Computed values

Task: estimate the r²SCAN+rVV10 with HSE06 band edges result for F on S's site in AgCdInS3 (space group Cm) (site 2a at 0.5 0 0.25, in the growth that favours it most).
Answer: formation energy with Fermi level in mid gap 0.97 eV

Task: estimate the r²SCAN+rVV10 with HSE06 band edges result for Fe on Zn's site in AgZnInTe3 (space group Cm) (in the growth that favours it most).
Answer: formation energy with Fermi level in mid gap 0.41 eV

Task: estimate the r²SCAN with HSE06 band edges result for H vacancy in Li2PtH6 (space group Fm-3m) (in equilibrium with the phases into which the crystal would decompose).
Answer: formation energy with Fermi level in mid gap 0.49 eV

Q: What does r²SCAN+rVV10 with HSE06 band edges give for Cl on Se's site in antifluorite Na2Se (space group Fm-3m) (in the growth that favours it most)?
A: The formation energy with Fermi level in mid gap is -0.50 eV.